{"formula": "BiAs3", "sg": "R-3m", "case": "neutral As vacancy, 32-atom cell", "xc": "DFT (LDA)", "density of states within about 0.4 eV of the Fermi level [states/eV per atom]": 0.250}
{"formula": "IrCoGe4", "sg": "P4/mmm", "xc": "r2SCAN+SOC", "density of states within about 0.4 eV of the Fermi level [states/eV per atom]": 0.412}
{"formula": "La2SeSTe4", "case": "neutral vacancy on the La sublattice (V_La) (next to 4 S, 1 Se and 4 Te) in a sheet, supercell of 32 atoms", "xc": "r2SCAN+SOC", "density of states within about 0.4 eV of the Fermi level [states/eV per atom]": 0.344}
{"formula": "AgCu3", "sg": "R-3m", "case": "Li substitutional on Ag (Li_Ag), 25% Li-doped", "xc": "mBEEF", "density of states within about 0.4 eV of the Fermi level [states/eV per atom]": 0.283}
{"formula": "Zr3Ta4C7", "sg": "C2/m", "xc": "DFT-r2SCAN", "density of states within about 0.4 eV of the Fermi level [states/eV per atom]": 0.253}
{"formula": "LiBa5Nb4O15", "sg": "R-3m", "xc": "DFT-PBEsol", "density of states within about 0.4 eV of the Fermi level [states/eV per atom]": 0.145}
{"formula": "PtPdSi", "sg": "P4/nmm", "case": "neutral vacancy on the Pd sublattice (V_Pd), supercell of 24 atoms", "xc": "DFT-PBEsol", "density of states within about 0.4 eV of the Fermi level [states/eV per atom]": 0.222}
{"formula": "L12 ZrAl3", "case": "Nb substitutional on Zr (Nb_Zr), 1 in every 8 substituted", "xc": "DFT-PBEsol", "density of states within about 0.4 eV of the Fermi level [states/eV per atom]": 0.455}
{"formula": "TaNbNi", "sg": "Fmmm", "xc": "DFT-HSE06", "density of states within about 0.4 eV of the Fermi level [states/eV per atom]": 0.729}
{"formula": "L21 MgNi2Sb", "case": "Ag substitutional on Ni (Ag_Ni), 1 in every 16 substituted", "xc": "HISS", "density of states within about 0.4 eV of the Fermi level [states/eV per atom]": 0.270}
{"formula": "Y3InN2", "sg": "P6_3/mmc", "xc": "DFT-PBEsol", "density of states within about 0.4 eV of the Fermi level [states/eV per atom]": 0.422}
{"formula": "ZrPd2Si2", "sg": "I4/mmm", "xc": "DFT-HSE06", "density of states within about 0.4 eV of the Fermi level [states/eV per atom]": 0.388}
{"formula": "Ca4Au3Bi", "sg": "R-3m", "xc": "vdW-DF-cx", "density of states within about 0.4 eV of the Fermi level [states/eV per atom]": 0.507}
{"formula": "Cr3Ge", "sg": "Pm-3n", "case": "Al substitutional on Cr (Al_Cr), 1 in every 24 substituted", "xc": "DFT-r2SCAN", "density of states within about 0.4 eV of the Fermi level [states/eV per atom]": 0.713}
{"formula": "Sr2PtPd3", "sg": "R-3m", "case": "neutral Pt vacancy, 24-atom cell", "xc": "DFT-PBEsol", "density of states within about 0.4 eV of the Fermi level [states/eV per atom]": 0.467}
{"formula": "CaZn2Al2", "sg": "P4/nmm", "xc": "DFT-HSE06", "density of states within about 0.4 eV of the Fermi level [states/eV per atom]": 0.302}
{"formula": "hexagonal TiB2", "xc": "optB88-vdW", "density of states within about 0.4 eV of the Fermi level [states/eV per atom]": 0.147}
{"formula": "Mg2Ni3B", "sg": "R-3m", "xc": "r2SCAN-L", "density of states within about 0.4 eV of the Fermi level [states/eV per atom]": 0.471}
{"formula": "ScZr4In", "sg": "C2/m", "xc": "DFT-HSE06", "density of states within about 0.4 eV of the Fermi level [states/eV per atom]": 0.701}
{"formula": "Zr2WTi2C5", "sg": "R-3m", "case": "B substitutional on C (B_C) (next to 6 Ti), 1 in every 20 substituted", "xc": "DFT-PBEsol", "density of states within about 0.4 eV of the Fermi level [states/eV per atom]": 0.263}
{"formula": "MoMn2Ga", "sg": "P4/mmm", "case": "W substitutional on Mo (W_Mo), 25% W-doped", "xc": "DFT-r2SCAN", "remark": "doubtful", "density of states within about 0.4 eV of the Fermi level [states/eV per atom]": 0.740, "spin polarisation near the Fermi level [%]": 39.23, "net spin moment of the cell [μB]": 19.46, "largest spin moment on one atom [μB]": 2.879}
{"formula": "MoTlO4", "sg": "Cmmm", "xc": "rMS-RPBEl", "density of states within about 0.4 eV of the Fermi level [states/eV per atom]": 0.111, "spin polarisation near the Fermi level [%]": 78.77, "largest spin moment on one atom [μB]": 0.869}
{"formula": "ScZr4Se8", "sg": "R-3m", "case": "neutral Zr-on-Se antisite (Zr_Se) (4-fold site), supercell of 26 atoms", "xc": "HISS", "density of states within about 0.4 eV of the Fermi level [states/eV per atom]": 0.328}
{"formula": "Cu2GeS3", "sg": "Imm2", "case": "Pb substitutional on Cu (Pb_Cu), 1 in every 10 substituted", "xc": "vdW-DF2", "density of states within about 0.4 eV of the Fermi level [states/eV per atom]": 0.205}
{"formula": "Sc4Sb2PS", "sg": "Cmmm", "xc": "DFT-PBEsol", "density of states within about 0.4 eV of the Fermi level [states/eV per atom]": 0.320, "shear modulus (Hill average) [GPa]": 48.65, "Young's modulus (Hill average) [GPa]": 122.0, "highest zone-centre vibration of the computed cell [cm⁻¹]": 296.1, "energy of mixing from Sc4Sb3S and Sc4P3S in the Cmmm structure [meV/atom]": 91.65, "Poisson's ratio (Hill average)": 0.254}
{"formula": "TiAl3", "sg": "I4/mmm", "case": "Sc substitutional on Al (Sc_Al) (site 2 of 5), 8.33% Sc-doped", "xc": "rMS-RPBEl", "density of states within about 0.4 eV of the Fermi level [states/eV per atom]": 0.515}
{"formula": "Sr2Rh5Sb4", "sg": "Fmmm", "case": "Bi substitutional on Sb (Bi_Sb), 1 in every 12 substituted", "xc": "DFT-PBEsol", "density of states within about 0.4 eV of the Fermi level [states/eV per atom]": 0.542}
{"formula": "Ba4Sr2AlGaO2", "sg": "I4/mmm", "xc": "DFT-r2SCAN", "density of states within about 0.4 eV of the Fermi level [states/eV per atom]": 0.646, "shear modulus (Hill average) [GPa]": 21.53, "Young's modulus (Hill average) [GPa]": 54.07, "Poisson's ratio (Hill average)": 0.256, "longitudinal speed of sound in a polycrystal [km/s]": 3.771, "transverse speed of sound in a polycrystal [km/s]": 2.161}
{"formula": "RuCuZn2", "sg": "C2/m", "case": "neutral O interstitial (O_i), supercell of 36 atoms", "xc": "DFT-HSE06", "density of states within about 0.4 eV of the Fermi level [states/eV per atom]": 0.371}
{"formula": "V2WMoSi8", "sg": "P2/m", "case": "Hf substitutional on vanadium (Hf_V) (site 2 of 2), 1 in every 4 substituted", "xc": "HSE12s+SOC", "density of states within about 0.4 eV of the Fermi level [states/eV per atom]": 0.244}
{"formula": "Rh5Ge7", "sg": "I4mm", "case": "neutral Ge-on-Rh antisite (Ge_Rh) (5-fold site), supercell of 36 atoms", "xc": "r2SCAN+SOC", "density of states within about 0.4 eV of the Fermi level [states/eV per atom]": 0.340}
{"formula": "Ta3W2Fe", "sg": "P4/mmm", "case": "neutral Fe-on-Ta antisite (8-fold site), 24-atom cell", "xc": "MS-B86bl", "density of states within about 0.4 eV of the Fermi level [states/eV per atom]": 0.697, "spin polarisation near the Fermi level [%]": 28.72, "net spin moment of the cell [μB]": 4.509, "largest spin moment on one atom [μB]": 1.974}